Task: estimate the r²SCAN result for orthorhombic Al2 Ga1 O6 Sc1 (Pna21, no. 33).
Answer: bulk modulus 174 GPa

Q: What does r²SCAN give for tetragonal Al1 Co3 Fe2 (I4/mmm, no. 139)?
A: The bulk modulus is 206 GPa.

Q: What does r²SCAN give for monoclinic Cd1 Mg1 Sb4 Zn2 (P21, no. 4)?
A: The bulk modulus is 49 GPa.

Q: What does r²SCAN+rVV10 give for Mg3HgTe4 (P-4m2)?
A: The bulk modulus is 40 GPa.